formula & system & theory & remark & 2M_S at R = 0.35 Å & 2M_S at R = 1.4 Å & 2M_S at R = 1.5 Å \\
\hline
isolated neutral Ru–I atom pair & spin-polarized (unrestricted), lowest state found & scalar-relativistic Hartree-Fock & unlike r2SCAN's & 5 & 3 & 3 \\